reaction Ir(cod)(Cp)* + H* → Ir(cod)* + CpH* on Ir(211) precovered with 5.5 H per nm², 1.82 nm² cell, cod: 1,5-cyclooctadiene by rev-vdW-DF2 (remark: this method missed its lab check on clean surfaces' barriers; an adsorbate's ring lies on the surface, and has nearly left its metal; the barrier may be far too high, as the path may not begin at the reactant's lowest pose; the path may rise further; the barrier may be too low, as DFT didn't follow the whole path; only an estimate, as no saddle converged) → activation energy relative to the separately adsorbed reactants 1.59 eV
reaction Zr(Cp)* + H* → Zr* + CpH* on Al-terminated D023-ZrAl3(110) by r²SCAN+rVV10//rev-vdW-DF2 (remark: the same calculation in rev-vdW-DF2 missed its lab check; a lower minimum lies just before the saddle; only an estimate, as no saddle converged) → activation energy relative to the separately adsorbed reactants 3.84 eV
Langmuir–Hinshelwood step NH$_{3}$* + F* → NH$_{2}$* + HF* on the (0001) surface of Ru precovered with 11.8 F per nm², in-plane cell area 1.02 nm² by RPBE//rev-vdW-DF2 → activation energy relative to the separately adsorbed reactants 1.58 eV
reaction Rh(EtCp)(cod)* + O* → Rh(cyclo[C(CHCH3)CHCHCHCH])(cod)* + OH* on Rh(211), cod: 1,5-cyclooctadiene by optB88-vdW//rev-vdW-DF2 (remark: the same calculation in rev-vdW-DF2 missed its lab check; an adsorbate's ring lies on the surface, and has nearly left its metal; the barrier may be far too high, as the path may not begin at the reactant's lowest pose) → activation energy relative to the separately adsorbed reactants 1.48 eV
reaction MoCp2Cl2* + Al* → MoCp2Cl* + AlCl* on Mo(110) precovered with 14.3 Al per nm², in-plane cell area 1.75 nm² by RPBE//rev-vdW-DF2 (remark: the barrier may be too high, as the path starts above the reactants' lowest state; a lower path, on which other bonds change too, may exist) → activation energy relative to the separately adsorbed reactants 1.10 eV